| Formula | Space group | System | Functional | Computed band gap [eV] | measured |
|---|---|---|---|---|---|
| In2GaAlO6 | P-6m2 | -0.5% biaxial strain in the (0001) plane | PBE0@PBE | 3.92 | - |
| omega-phase Ti | - | at 8 GPa | rev-vdW-DF2 | 0.00 | Ti (hexagonal) at ambient pressure: band gap = 0 eV (a metal, no gap) |